Calculated properties

* Ge(GeH3)2(OH)-H + CH3CO3H reaction (Ge–H oxidation in water, Ge cluster model), single-step oxidation in 1 M etchant, 3 extra water molecules treated explicitly: ωB97M-V/C-PCM//B3LYP-D4 (remark: this method missed its lab check; B3LYP-D4 and ωB97M-V disagree, so the saddle may be misplaced; probably too high, as this functional overestimates saddles with a long O-O bond; ωB97M-V's barriers for Ge and SiGe are far above those from measured etch rates) maximum Gibbs energy rise from the reactants or any minimum to a later transition state at 25 °C 123.9 kJ/mol, decadic logarithm of the Eyring–Polanyi rate per bond in s⁻¹ at 25 °C with etchant at 1 mol dm⁻³ -8.9
* the aqueous reaction SiF(NH2)2(N(SiH3)2) + H2O → SiF(OH)(NH2)2 + SiH3(NHSiH3), undissociated molecules at 1 mol/L in pure water, no explicit solvent: PBE0-D3(BJ)/SMD//B3LYP-D4 (remark: checked against only a few measurements) free energy of reaction ΔGr (T = 25 °C) -36.4 kJ/mol